## LiC5H3O4N2·H2O (#1)
r²SCAN+rVV10 results
elastic stiffness C24: 8.7 GPa
elastic stiffness C25: 5.5 GPa
elastic stiffness C26: 22.1 GPa
elastic stiffness C34: 19.1 GPa
elastic stiffness C35: -8.9 GPa
elastic stiffness C36: 4.8 GPa

## Sc2Ga2Te (#166)
DFT (r2SCAN) results
ε″ (interband, 0.5 eV): 25
ε″ (interband, 0.75 eV): 26
ε″ (interband, 1 eV): 20
ε″ (interband, 1.25 eV): 17
ε″ (interband, 1.5 eV): 17
ε″ (interband, 2 eV): 20

## La4PS3 (#221)
r²SCAN+rVV10 results
formation enthalpy: -2.3 eV per atom

## Na3Bi (Fm-3m)
r²SCAN+rVV10 results
mean Bader atomic volume of sodium: 11.4 Å3
mean Bader atomic volume of bismuth: 74.0 Å3

## Mg6MnVO8 (#123)
DFT (r2SCAN) results
⟨μ_spin(Mn)⟩ including induced moments: 4.85 μ_B
⟨μ_spin(V)⟩ including induced moments: 2.89 μ_B

## SrIrCuAl5 (Imm2)
DFT (r2SCAN) results
product of resistivity and electron mean free path along the least favourable axis: 24.5 ×10⁻¹⁶ Ω m²

## Nd2Mo2O7 (I41/a)
r²SCAN+U results
mean Bader atomic volume of neodymium: 16.0 Å3
mean Bader atomic volume of molybdenum: 11.0 Å3
mean Bader atomic volume of oxygen: 13.1 Å3

## Tl3BS3 (#11)
DFT (r2SCAN) results
effective mass of electrons along the crystallographic b axis: 0.23 m0
electron effective mass at 13° from the a axis: 0.31 m0
electron effective mass in a direction tilted 13 degrees from the perpendicular to the ab plane: 1.2 m0